First-principles data

Within r²SCAN, tetragonal Sn₂Mg₂La in No. 123 is found to have a (ρλ)_max (worst transport axis) of 25.4 ×10⁻¹⁶ Ω m². Within r2SCAN+rVV10, monoclinic C₁₁H₁₆BrN in No. 4 is found to have an average electron effective mass of 7.10 m₀. Within r²SCAN, orthorhombic Pt₅LaSi₂ in No. 71 is found to have an interband ε2 at 0.5 eV of 50, an interband ε2 at 0.75 eV of 46, an interband ε2 at 1 eV of 38, an interband ε2 at 1.25 eV of 27, an interband ε2 at 1.5 eV of 25 and an interband ε2 at 2 eV of 20. Within r²SCAN, tetragonal Co₂KSe₂ in No. 139 is found to have an average Bader charge of K of 0.81 e, an average Bader charge of Co of 0.54 e and an average Bader charge of Se of -0.94 e.